formula	symmetry	theory	result	measured
zinc(II) oxide	P63mc	DFT-r2SCAN	mean electron mass 0.20 electron masses	ZnO (wurtzite, P63mc): electron mass = 0.28 m_e (isotropic)
CsCrSn2Br8	P-1	r2SCAN+U+rVV10	energy of formation -1.10 eV per atom	-
BaAgTaSe4	P21/m	r2SCAN+rVV10	mean electron mass 3.00 electron masses	-
BaGaTeO6	P-31c	DFT-r2SCAN	shear modulus 31.2 GPa; Young's modulus 84.0 GPa; Poisson ratio 0.34; density 5.29 g/cm³; hydrostatic bulk modulus 84.6 GPa; universal anisotropy index 1.5	-
Th2OsZn	P21/m	DFT-r2SCAN	width of hyperbolic range 0.00 eV; mean interband ε2 from 800 to 2500 nm 53	-
Ca2Pt4GaAl3	P-4m2	DFT-r2SCAN	width of hyperbolic range 0.00 eV; mean interband ε2 from 800 to 2500 nm 48	-
Hf6NbBi2	P-62m	DFT-r2SCAN	interband ε2 (0.5 eV) 62; interband ε2 (0.75 eV) 48; interband ε2 (1 eV) 41; interband ε2 (1.25 eV) 32; interband ε2 (1.5 eV) 23; interband ε2 (2 eV) 25	-
Ba3Au4Si4	C2/m	DFT-r2SCAN	unscreened plasma energy of free electrons 3.30 eV; least unscreened plasma energy over polarisations 2.85 eV; lowest plasmon 11.51 eV; plasmonic quality −ε1/ε2 at 633 nm 0.30; sunlight absorbed by an opaque piece 46 %; daylight through a 10 nm film 41 %	-
K2BiCu3F12	C2/m	r2SCAN+U	energy of formation -2.27 eV per atom	-
Rb2ZrH6	Ama2	DFT-r2SCAN	nearest neighbours (Zr–H) 1.93 Å; nearest neighbours (H–H) 2.12 Å; nearest neighbours (Rb–H) 2.73 Å	-
PtAg5	Cm	DFT-r2SCAN	electrons per atom (filled shells, Pt 5d) 9.3; band centre from the Fermi level (filled shells, Pt 5d) -2.36 eV; electrons per atom (filled shells, Ag 4d) 9.9; band centre from the Fermi level (filled shells, Ag 4d) -4.67 eV	-
Ca6Ga5Al	Cmmm	DFT-r2SCAN	unscreened plasma energy of free electrons 6.07 eV; least unscreened plasma energy over polarisations 6.01 eV; lowest plasmon 11.37 eV; plasmonic quality −ε1/ε2 at 633 nm 0.85; sunlight absorbed by an opaque piece 32 %; daylight through a 10 nm film 39 %	-
BaSrIr2N2	P-4m2	DFT-r2SCAN	quadrupole coupling size (Sr) 31.4 MHz; highest NQR line (Sr) 5.24 MHz; field gradient Vzz (N) -4.67 ×10²¹ V/m²; field gradient's asymmetry (N) 0.04; quadrupole coupling size (N) 2.31 MHz; highest NQR line (N) 1.75 MHz	-
Cr3Ti3Nb2O16	P1	r2SCAN+U	energy of formation -2.76 eV per atom	-
TlNiMnSe3	P21/m	DFT-r2SCAN	sizes of spin moments (with spin-orbit coupling, Ni) 0.98 μB; sizes of spin moments (with spin-orbit coupling, Mn) 3.75 μB; sizes of spin moments (with spin-orbit coupling, Se) 0.15 μB; net spin moment (with spin-orbit coupling) 2.31 μB per formula unit	-
Ra2SrTeO6	Fm-3m	DFT-r2SCAN	distance to the next valence band 0.00 eV	-